compound; space group; system; theory; remark; ΔE_sub [eV]
Sn3GeO8; Cmmm, No. 65; Ga_Sn (site 1 of 2), substitution level 1/6; DFT-r2SCAN; -; 1.57
RhB; P63/mmc; P substituting for B, 1 in 16; DFT-PBEsol; doubtful; 1.00
delta′-niobium mononitride; -; C_N, substitution level 1/18; SevenNet-l3i5 (machine-learned potential); -; 1.02
ScGe2SbTe5; P3m1; Pb substituting for Sb, 1 in 4; DFT (LDA); doubtful: it includes the strain energy of another functional's geometry; -0.26
Sn3Ge3N8; P-6, No. 174; S_N (next to 3 Sn), substitution level 1/16; DFT-PBEsol; -; 0.90
In3GaTe2Se2; P3m1, No. 156; Br_Se (next to 3 Ga), substitution level 1/8; MACE-MPA-0 (machine-learned potential); doubtful: it includes the strain energy of another functional's geometry; -0.27
Ga5PAs4; I-4, No. 82; Be_Ga (next to 3 As and 1 P), substitution level 1/15; DFT-PBE; doubtful; 0.75
K2O6BrCl; R3m; I substituting for Cl, 1 in 4; BLYP; doubtful: it includes the strain energy of another functional's geometry; -1.37
Ti2CN; R-3m; B substituting for N, 1 in 7; DFT-PBEsol; -; 2.90
Al2PAs; P-3m1, No. 164; Be_Al (site 2 of 5), substitution level 1/24; SevenNet-0 (machine-learned potential); -; 0.94
WMoS3Te; P3m1, No. 156; P_S (site 2 of 3), +3% biaxial strain in the (0001) plane (indexed on the ordered cell), 1 in 12; PET-OMAD-S (machine-learned potential); doubtful: it includes the strain energy of another functional's geometry; 1.16
SnSSe; P3m1; As substituting for Se (site 2 of 3), 1 in 12; PBE+D3(BJ); -; 1.46
AgFeGa4Se8; P1; Br substituting for Se (site 2 of 4), 1 in 16; PET-OMat-S (machine-learned potential); -; -0.40
CuGaSTe; I212121, No. 24; Cl_S, substitution level 1/8; PET-OMat-S+D3(BJ) (machine-learned potential); -; 0.64
W3MoSi8; P2/m; Ta substituting for W (site 1 of 2), 1 in 6; DFT-PBEsol; -; -0.11
cubic palladium diselenide; -; Au_Pd, substitution level 1/8; DFT-r2SCAN; -; 1.02
ferroselite (iron diselenide); -; Mn_Fe, substitution level 1/8; DFT-PBE; doubtful: it includes the strain energy of another functional's geometry; -0.05
Sc2InGaO6; Cm; N substituting for O (next to 1 Ga), 1 in 18; r²SCAN+D3(BJ); doubtful: this method may have relaxed the cell to another structure than the given one; 5.10
CdZn2Te3; P3m1; Au substituting for Zn (site 1 of 2), 1 in 8; PBE+D3(BJ); doubtful: it includes the strain energy of another functional's geometry; 1.27
Ga3AlO6; Cm, No. 8; In_Ga (site 3 of 3), substitution level 1/9; PBE+D3(BJ); doubtful: it includes the strain energy of another functional's geometry; 1.61
BeGeAs2; R3m, No. 160; B_Be, substitution level 1/7; PET-MAD-S 1.6 (machine-learned potential); -; 1.24
stishovite (silicon dioxide); -; Bi_Si, substitution level 1/8; TPSS; doubtful: it includes the strain energy of another functional's geometry; 9.81
In4PAs3; R3m, No. 160; Se_As (site 1 of 3), substitution level 1/12; DFT-r2SCAN; doubtful; 0.09
SnGeSi8; R3m, No. 160; Bi_Sn, substitution level 1/4; DFT-PBE; -; 1.04